First-principles data

When a substitutional Fe impurity at the Co site (Fe_Co) (site 1 of 2) in kotoite-type Co₃B₂O₆ (substitution level 1/12) is calculated with HSE06 (remark: not the ground state), the substitution energy is 0.04 eV.

We ran r2SCAN on the (11-20) surface of Fe6Co [R-3] (15.7 Å film) and found that its net moment is 2.54 μB/atom.

When the (001) surface of CsO4Br [I41/amd] (11.1 Å film) is calculated with PBEsol, the surface energy is 0.08 J/m2.

When MoPt₄ [#139] is calculated with r2SCAN, the lattice constant a is 2.748 Å and the lattice constant c is 20.17 Å.

We ran PBEsol on BaSc₂As₂(100) surface [#139] (film thickness 8.8 Å) and found that its density of states within about 0.2 eV of the Fermi level is 1.201 states/eV per atom.

When a neutral Se-site vacancy (V_Se) (site 5 of 5) in Cd₈Se₅Te₃ [#156] (48-atom supercell, elemental reference states) is calculated with PET-OMat-S (machine-learned potential), the defect formation energy is 2.74 eV.

When Br substituting for I (site 2 of 3) in Ta3TeI7 [P63mc] (1 in 28) is calculated with MS0 (remark: doubtful: it includes the strain energy of another functional's geometry), the substitution energy is -0.59 eV.

When Ba₂SrSi₃O₉ [#166] is calculated with PBEsol, the energy of formation is -2.84 eV/atom.

We ran HSE06 on Zr₂Ni₄InGa(101̄0) surface [#164] (film thickness 3.6 Å) (remark: doubtful: it includes the strain energy of another functional's geometry) and found that its surface energy is 2.30 J/m2.

When a nanosheet of Sn₃PtS₈ [#10] (N = 2 layers) is calculated with SevenNet-l3i5+D3(BJ) (machine-learned potential), the cleavage energy is 0.38 J/m2.

When Ti₂VC₂ [#12] is calculated with HSE06, the density of states within about 0.2 eV of the Fermi level is 0.394 states/eV per atom.

When a neutral S-on-Hg antisite in HgIn2S4 [Fd-3m] (28-atom cell) is calculated with HSE06, the mean outward shift of the defect site's first shell of neighbours is -0.077 Å and the largest shift of a host atom is 0.415 Å.